First-principles data

sulfur substituting for silicon at the coincidence interface of B20-structure CoSi(001) with body-centered cubic tantalum (110), replacing silicon 1.2 Å away from the interface, one solute atom every 1.15 nm², tantalum strained 2.7% and -3.2% to fit a 6:15 ratio of surface cells at 1° rotation; r²SCAN (remark: not checked against measurements; an idealized interface, with no sites tried inside the Ta; r2SCAN probably overstates its magnetism; the host has moments that may be an artifact; the interface was relaxed in a higher electronic state); energy change on moving the solute from a substitutional site in bulk CoSi to the segregation site: -1.63 eV
Al substituting for Co at the coincidence interface of B20 CoSi(001) with N-terminated TiN(111), substituting on the most open Co site, one solute atom per 1.15 nm², matched at 6:15 surface cells, rotated by 0°, TiN strained by 1.5% and -2.4%; r²SCAN (remark: not checked against measurements; an idealized interface, with no sites tried inside the TiN; r2SCAN probably overstates its magnetism; may not be fully relaxed; the host has moments that may be an artifact; the interface was relaxed in a higher electronic state); energy change on moving the solute from a substitutional site in bulk CoSi to the segregation site: -2.10 eV